monoclinic MnH4P2O6 (space group #15), scheme: MBD-FI, parts: layers; HSE06+TS (on r2SCAN+U+rVV10's structures); E<sub>exf</sub> (HSE06+TS): 14.9 meV/Å^2
NbTeI (space group C2/m), scheme: MBD-FI, parts: layers; HSE06+TS (on r2SCAN+D4's structures); E<sub>exf</sub> (HSE06+TS): 23.6 meV/Å^2
B<sub>3</sub>C<sub>2</sub>N<sub>5</sub> (space group P3m1), scheme: MBD-FI, parts: layers; HSE06+TS (on r2SCAN+rVV10's structures, with its gain from restacking); E<sub>exf</sub> (HSE06+TS): 98.2 meV/Å^2
BeReON<sub>2</sub>H (space group Pm), scheme: MBD-FI, parts: layers; HSE06+TS (on r2SCAN+rVV10's structures); E<sub>exf</sub> (HSE06+TS): 119.0 meV/Å^2
MoSiN<sub>3</sub>H (space group R3m), scheme: MBD-FI, parts: layers; HSE06+TS (on r2SCAN+D4's structures); E<sub>exf</sub> (HSE06+TS): 63.8 meV/Å^2
Ta3Nb2O11ClF (space group P1), scheme: MBD-FI, parts: layers; HSE06+TS (on r2SCAN+D4's structures); E<sub>exf</sub> (HSE06+TS): 10.8 meV/Å^2
CaAu(BF<sub>4</sub>)F<sub>6</sub> (space group P3), scheme: MBD-FI, parts: layers; HSE06+TS (on r2SCAN+rVV10's structures); E<sub>exf</sub> (HSE06+TS): 5.8 meV/Å^2
Si<sub>2</sub>O<sub>3</sub>S (space group C2/m), scheme: MBD-FI, parts: layers; HSE06+TS (on r2SCAN+rVV10's structures); E<sub>exf</sub> (HSE06+TS): 8.5 meV/Å^2
tantalum ditelluride (space group C2/c), scheme: MBD-FI, parts: layers; HSE06+TS (on r2SCAN+D4's structures); E<sub>exf</sub> (HSE06+TS): 22.8 meV/Å^2
Mn13V2O30 (space group R-3), scheme: MBD-FI, parts: layers; HSE06+TS (on r2SCAN+U+rVV10's structures); E<sub>exf</sub> (HSE06+TS): 23.5 meV/Å^2
2H-molybdenum ditelluride (space group P6<sub>3</sub>/mmc), scheme: MBD-FI, parts: layers; HSE06+TS; E<sub>exf</sub> (HSE06+TS): 31.6 meV/Å^2
Sc<sub>6</sub>TaTe<sub>7</sub>I<sub>7</sub> (space group R32), scheme: MBD-FI, parts: layers; HSE06+TS (on r2SCAN+D4's structures); E<sub>exf</sub> (HSE06+TS): 16.4 meV/Å^2
NbPo<sub>2</sub> (space group P6<sub>3</sub>/mmc), scheme: MBD-FI, parts: layers; HSE06+TS (on r2SCAN+rVV10's structures, with its gain from restacking); E<sub>exf</sub> (HSE06+TS): 32.9 meV/Å^2
V<sub>2</sub>W<sub>3</sub>O<sub>14</sub> (space group P1), scheme: MBD-FI, parts: layers; HSE06+TS (on r2SCAN+D4's structures); E<sub>exf</sub> (HSE06+TS): 34.0 meV/Å^2
Ag<sub>3</sub>Co<sub>3</sub>MnO<sub>8</sub> (space group P2/m), scheme: MBD-FI, parts: layers; HSE06+TS (on r2SCAN+U+rVV10's structures, with its gain from restacking); E<sub>exf</sub> (HSE06+TS): 56.3 meV/Å^2
PdVTe<sub>2</sub> (space group Pmna), scheme: MBD-FI, parts: layers; HSE06+TS (on r2SCAN+rVV10's structures); E<sub>exf</sub> (HSE06+TS): 29.1 meV/Å^2
Ta<sub>5</sub>O<sub>11</sub>Cl<sub>2</sub> (space group Amm2), scheme: MBD-FI, parts: layers; HSE06+TS (on r2SCAN+D4's structures); E<sub>exf</sub> (HSE06+TS): 12.8 meV/Å^2
CdI2-type manganese(II) iodide, scheme: MBD-FI, parts: layers; HSE06+TS (on r2SCAN+rVV10's structures); E<sub>exf</sub> (HSE06+TS): 14.4 meV/Å^2
NaSnP (space group R3m), scheme: MBD-FI, parts: layers; HSE06+TS (on r2SCAN+rVV10's structures) (remark: unreliable with an alkali metal); E<sub>exf</sub> (HSE06+TS): 102.7 meV/Å^2